PBEsol ΔSCF on r²SCAN+rVV10 geometries predicts that a surface Ir atom (bonded to O and 9 Ir, and to Cl of the adsorbate; 1.2 Å below the adsorbate-free surface's top heavy atom) beside reacted SOCl2 (split into ClOS (on Ir and O) and Cl (on Ir)) on (2×2) phase of fcc-site O on Ir(111) at 1/4 ML coverage (coverage 0.98 per nm²) (remark: other products may be lower) has an Ir 4f7/2 binding energy (referenced to the Fermi level, calibrated to one measured line) of 60.71 eV and an Ir 4f7/2 chemical shift referenced to the substrate's own Ir 4f7/2 line of -0.10 eV.